Compound; System; Theory; Remark; min. principal electrode strain for lattice matching to the film (tensile > 0) [%]; Algebraically larger principal strain of the electrode made commensurate with the film (compression negative) [%]
shorted capacitor of tetragonal (P4mm) BaTiO3 (001) between Ru(0001) electrodes; 11 cation planes thick, ending in TiO2, hcp Ru strained to fit the film, abrupt single-domain model; r2SCAN+rVV10; not checked against measurements; -2.1; 1.8